DFT results

| formula | symmetry | method | V/N [Å³ per atom] |
|---|---|---|---|
| tetragonal Ca-Tl-Sn compound Ca$_4$TlSn$_3$ | #123 | r²SCAN | 28.6 |
| Bi4Sb2O9 | Aem2 | r2SCAN+rVV10 | 16.5 |
| monoclinic K-In-Ga-Sn compound K$_2$InGaSn$_4$ | #9 | r2SCAN+rVV10 | 30.0 |
| cubic Li-Mg-Pt compound LiMgPt$_6$ | #225 | r²SCAN | 14.8 |
| BaAu2O2 | I41/amd | r²SCAN | 19.1 |
| tetragonal yttrium thorium antimonide (YThSb$_2$) | #141 | r2SCAN+rVV10 | 31.0 |
| MgZnSc6Ti8N16 | Pmm2 | r²SCAN | 10.2 |
| MgAg2SiPo4 | I-4 | r²SCAN | 34.6 |